Calculated properties

[rev-vdW-DF2] Mo(110) with no preadsorbed species, band of the umbrella of CH3 bonded to N (2 modes per cell) at the reacting site before the step NMe2* + H* → HNMe2 (earlier: HNMe2 dissociates at a bond to H), 1.1 nm² surface cell (remark: not checked against measurements): out-of-plane IR intensity per cell = 0.8 km/mol
[optB86b-vdW on r²SCAN geometries] W (Pm-3n), vacancy-mediated Sn diffusion, replacing tungsten, with a tungsten-site vacancy as its partner (remark: not checked against measurements): activation energy for migration in three dimensions = 3.27 eV, highest saddle-point energy for solute jumps, relative to the most stable solute–vacancy pair = 1.37 eV, E_b(solute–vacancy), with E_b > 0 for attraction = 0.92 eV
[r2SCAN] H interstitial in amorphous In-Si-O (In:Si = 14:1), charge +1 (hydroxyl), O–In bond lengths 2.17, 2.20 and 2.49 Å, H to next O 1.7 Å (remark: a learned potential made the glass; this method's wavenumbers just missed their lab check): harmonic O–H bond-stretching wavenumber = 3134 cm⁻¹, O–H bond distance = 0.996 Å, Q_B(H) = 0.62 e
[PBEsol ΔSCF on r²SCAN+rVV10 geometries] hydroxylated m-HfO2(-111) with terminal and bridging OH coverages of 2.3 and 2.3 nm⁻², Hf atom (bonded to 4 N, and to O of the surface) of intact adsorbed Hf(NEt2)4, surface coverage 0.57 nm⁻² (remark: its lab check passed, but had no case like this; at best metastable, as a reacted form is lower; less sure for a transition metal in a compound): XPS chemical shift of Hf 4f7/2 from the substrate component = -1.38 eV
[RPBE//rev-vdW-DF2] cyclo[C(CH2CH3)(SiI2)CHCHCHCH](ads) → cyclo[C(CH2CH3)(SiI)CHCHCHCH](ads) + I(ads) on Ni/Si-terminated NiSi(010), axes ordered b < a < c (remark: may include a sideways shift of the top layer, which this method favours): reaction barrier measured from the adsorbed reactant = 0.22 eV
[binary-encounter-Bethe (BEB) theory on Hartree-Fock orbitals with an ωB97M-V threshold] gaseous InH3, name: indium trihydride (remark: this method missed its lab check): maximum total electron-impact ionization cross section = 5.56 Å²
[LDA] a bilayer of PtSSe (S-Pt-Se from the bottom) on PtS2 in AbC BaC stacking, sites lettered from the bottom, anions in capitals, strained to a common lattice (remark: not checked against measurements): VBM relative to the vacuum level above = -5.170 eV, conduction band edge with respect to the vacuum level above the slab = -4.477 eV
[HSE06] 3C-SiC (F-43m), Cu on the Si site (CuSi), 3C polytype, charge -1, spin 1, about C3v symmetry, nucleus: Si with 4 C at 1.84 to 1.90 Å, 3.13 Å from the atom with the most spin, mean of 3 alike (remark: the isotropic part lacks core polarization): ²⁹Si principal hyperfine coupling constant (smallest in magnitude) = 9.17 MHz, ²⁹Si A-tensor principal component of second-largest magnitude = 9.47 MHz, ²⁹Si principal hyperfine coupling constant of largest magnitude = 9.97 MHz
[PBEsol on r²SCAN geometries] RuTi (Pm-3m), Hf migration by the vacancy mechanism, starting from Hf on Ru's site and a vacancy of Ru, whose lowest pair has Hf moved to Ti's site (remark: not checked against measurements; a structure wasn't relaxed in its final electronic state; an upper bound; activation energies built on it missed their lab check): activation energy for migration in three dimensions = 4.47 eV, highest saddle-point energy for solute jumps, relative to the most stable solute–vacancy pair = 1.68 eV
[HSE06 ΔSCF on r²SCAN geometries] a-In–Ga–Zn–O with cation ratio In:Ga:Zn = 4:2:3, metal with a share of the trapped electrons at an O vacancy holding one H (charge -1; with two electrons trapped on metals) (remark: not checked against measurements; a learned potential made the glass; most sites may ionize in a larger cell; some sites include a lasting rearrangement of the glass; most sites are probably less stable than at charge +1): 1σ of the Ga 2p CLS (N = 5 sites with Ga as that atom) = 0.18 eV, 1σ of the In 3d CLS (N = 27 sites with In as that atom) = 0.31 eV
[ωB97M-V/C-PCM//B3LYP-D4] H3PO4-mediated hydrolytic cleavage of the silicon–hydrogen bond of Si(SiH3)(OH)2-H (a molecular model of silicon) in water, 3 additional explicit water molecules, 1 M etchant, associative mechanism (remark: this method missed its lab check; in ωB97M-V/SMD it lies below a neighboring minimum, so is no barrier from that side): free energy of TS1 (Si–O formation with H transfer) relative to the isolated reactants at 25 °C = 90.8 kJ mol⁻¹
[RPBE + defect scattering theory] Cu2Al3 (P-3m1), O–vacancy defect pair (O_{i}–V_{Al}), empty 1a site of the Al sublattice (remark: not checked against measurements; only metastable, as the same atoms are lower as a pair): isotropic average of the dilute-limit defect resistivity per at.% = 25.3 μΩ cm per at.%
[PBE0-D3(BJ)//ωB97X-D3(BJ)] gaseous Hf(CF3)(NMe2)3, name: tris(dimethylamido)(trifluoromethyl)hafnium (remark: not checked against measurements): vertical ionization energy = 7.91 eV, IE_ad (rearranged cation structure) = 5.92 eV
[PBE0-D3(BJ) on r²SCAN+rVV10 geometries] amorphous phase of Ta2O5, reaction Ta-O + H2S → Ta-SH + H-O of one molecule with one Ta-O bond, at one Ta–O–Ta linkage of 133°, 1.94 Å breaking bond selected for a low-energy final state, target Ta bonded to 6 O, leaving O to 2 Ta (remark: a learned potential made the glass): theoretical zone-center band gap of the bare supercell before adding the molecule = 5.48 eV, theoretical E_g (supercell, Γ, pre-reaction complex) = 5.22 eV
[ωB97X-D3(BJ)] protolysis of Ta(C5H5)(CO)4 with HBr in the gas phase, yielding TaBr(CO)4 + CpH: Ta-Br bond length in the first product (bond formed by the reaction) = 2.46 Å, BO_Mayer(Ta–Br) of the new bond in product 1 = 1.09, Hirshfeld charge of Ta in the first product = 0.29 e, distance between the newly bonded H and C atoms in the second product = 1.11 Å, BO_Mayer(H–C) of the new bond in product 2 = 0.92
[r²SCAN+rVV10] WF6 on InP(100)-(2×2) whose top layer is P dimers, each capped by one H, molecularly adsorbed at 0.72 per nm² (remark: not checked against measurements): E_slab+ads − E_slab − E_ads,free = -0.61 eV